Calculated properties

Formula & Case & Functional & Remark & Energy of solution of rutile TiO$_{2}$ with formation of monoclinic HfO$_{2}$ [eV per Ti] & Doping-induced change in the vacuum level difference (dopant-side surface minus opposite surface) [eV] \\
\hline
freestanding (100)-oriented HfO$_{2}$ thin film 6 cation layers thick, cut from the ferroelectric orthorhombic Pca2_1 phase & polar axis c, 1×2 cell, bare, doped with 1 Ti for Hf per 51 Å² cell, dopants in the second cation layer & r2SCAN+rVV10 & not checked against measurements & 0.002 & -0.01 \\